Computed values

| Formula | Symmetry | Case | observed | Method | Result |
|---|---|---|---|---|---|
| cubic Na₄Ga₃Ti₃O₁₂I | P-43n | - | - | r²SCAN | volumetric mass density 3.01 g/cc; cohesive energy 5.20 eV/atom |
| CuZnS2 | R3m | - | - | r²SCAN | volumetric mass density 4.36 g/cc; energy relative to the most stable decomposition products 47 meV/atom; cohesive energy 3.41 eV/atom; N(E_F) 0.46 per eV per atom |
| monoclinic K₂Ti₃O₇ | P2₁/m | - | - | r2SCAN+U | volumetric mass density 3.44 g/cc; energy relative to the most stable decomposition products -6 meV/atom |
| orthorhombic potassium osmate(VI) | Pbam | - | - | r2SCAN+rVV10 | volumetric mass density 5.32 g/cc; energy relative to the most stable decomposition products 49 meV/atom; cohesive energy 4.67 eV/atom |
| orthorhombic molybdenum dioxydifluoride | Cmcm | - | MoO2F2 (phase not stated): density 3.494 g/cm³ (298 K) | r²SCAN | volumetric mass density 4.14 g/cc; energy relative to the most stable decomposition products -24 meV/atom; cohesive energy 5.04 eV/atom |
| tetragonal Co₇Ni₈Ga | P4/mmm | - | - | r²SCAN | volumetric mass density 9.18 g/cc; energy relative to the most stable decomposition products 28 meV/atom; cohesive energy 4.63 eV/atom; N(E_F) 0.86 per eV per atom |
| orthorhombic Gd₂Mn₂Ni₅Cu₃ | Cmcm | - | - | r²SCAN | volumetric mass density 8.69 g/cc; energy relative to the most stable decomposition products 8 meV/atom; cohesive energy 4.39 eV/atom; N(E_F) 0.52 per eV per atom |
| rhombohedral MgWC₂ | R-3m | - | - | r²SCAN | volumetric mass density 8.89 g/cc; energy relative to the most stable decomposition products 324 meV/atom; cohesive energy 5.99 eV/atom; N(E_F) 0.19 per eV per atom |
| monoclinic LaTe₃S | P2₁/m | NM calculation | - | r2SCAN+rVV10 | volumetric mass density 6.12 g/cc; cohesive energy 4.13 eV/atom; N(E_F) 0.216 per eV per atom |
| rhombohedral Ti₂Ta₃C₄O | R-3m | - | - | r²SCAN | volumetric mass density 10.88 g/cc; energy relative to the most stable decomposition products 39 meV/atom; cohesive energy 7.84 eV/atom; N(E_F) 0.38 per eV per atom |
| monoclinic tungsten silicide | P2/m | - | WSi2 (C11b, I4/mmm): density 9.9 g/cm³ | r²SCAN | volumetric mass density 9.92 g/cc; energy relative to the most stable decomposition products 27 meV/atom; cohesive energy 6.05 eV/atom; N(E_F) 0.04 per eV per atom |
| rhombohedral lithium metaantimonate | R-3 | - | - | r²SCAN | volumetric mass density 5.17 g/cc; cohesive energy 4.32 eV/atom |
| hexagonal MgAl₃B₈ | P6/mmm | - | - | r²SCAN | volumetric mass density 3.07 g/cc; energy relative to the most stable decomposition products 4 meV/atom; cohesive energy 5.29 eV/atom; N(E_F) 0.10 per eV per atom |
| BaLa2O4 | Fd-3m | - | - | r²SCAN | volumetric mass density 5.51 g/cc; energy relative to the most stable decomposition products 22 meV/atom; cohesive energy 6.45 eV/atom |
| tetragonal Nb₂CuZn₅ | P4/mmm | - | - | r²SCAN | volumetric mass density 8.16 g/cc; energy relative to the most stable decomposition products 91 meV/atom; cohesive energy 3.13 eV/atom; N(E_F) 0.53 per eV per atom |
| monoclinic Rb₃Ca₂VMo₂O₁₂ | C2 | - | - | r²SCAN | volumetric mass density 3.73 g/cc; energy relative to the most stable decomposition products 14 meV/atom; cohesive energy 5.42 eV/atom |